Computed values

InGaAl6As8 (space group Cm) was studied in PBEsol, where its calculated minimum vertical band gap equals 1.019 eV.

Within RS-DDH, ZrTeS₄ (space group No. 10) is found to have a calculated minimum vertical band gap of 1.483 eV.

C₆H₁₈B₃Cl₆N₃Ge₃ (space group No. 161) (lattice parameters set to C₆H₁₈B₃Cl₆N₃Si₃ values) was studied in r²SCAN+D3(BJ), where its calculated minimum vertical band gap equals 5.238 eV.

Within mBJ, K₂Sb₂SSe₃ (space group No. 1) is found to have a calculated minimum vertical band gap of 2.119 eV.

ordered Sr₀.₈Ca₀.₂Te (space group No. 166) was studied in GW (G0W0@HSE06), where its calculated minimum vertical band gap equals 3.769 eV.

Within HSE06, Cd₅Hg₂STe₆ (space group No. 8) (-1.2% biaxial strain parallel to (001)) is found to have a calculated minimum vertical band gap of 0.976 eV, an elastic strain energy of 1.197 meV per atom and a mean in-plane stress σ_∥ (positive = tensile) of -0.668 GPa.

In₇GaSe₄S₄ (space group No. 156) (under uniaxial strain of +1.5% in the [0001] direction, other dimensions fixed) was studied in HSE06+D3, where its calculated minimum vertical band gap equals 1.539 eV.

lanthanum scandium aluminum oxide (LaScAl₂O₆) (space group No. 155) was studied in PBEsol, where its calculated minimum vertical band gap equals 3.821 eV.

Within evGW@r²SCAN, Cd₄SnSiO₈ (space group No. 10) is found to have a calculated minimum vertical band gap of 2.394 eV.

Within TASK, ordered Mg₀.₅Zn₀.₅Se (space group No. 156) is found to have a calculated minimum vertical band gap of 3.300 eV.

Sn₂TeSe₆ (space group No. 162) was studied in LAK, where its calculated minimum vertical band gap equals 1.466 eV.

Within AM05, ordered Hg₀.₂₅Cd₀.₇₅S (space group No. 160) is found to have a calculated minimum vertical band gap of 0.747 eV.

AcOH (space group No. 166) was studied in RS-DDH, where its calculated minimum vertical band gap equals 5.373 eV.

Within HSE06, beryllium mercury zinc sulfide (Be₃HgZn₃S₇) (space group No. 160) is found to have a calculated minimum vertical band gap of 2.467 eV.

Within HSE12s, strontium yttrium sulfide (SrY₂S₄) (space group No. 10) is found to have a calculated minimum vertical band gap of 2.556 eV. Experimentally, SrY2S4 (orthorhombic, Pnma) has a band gap of 3.1 eV.

Within HSE06, CaPbZn₂O₂S₂ (space group No. 156) (lattice parameters set to SrPbZn₂O₂S₂ values) is found to have a calculated minimum vertical band gap of 3.265 eV.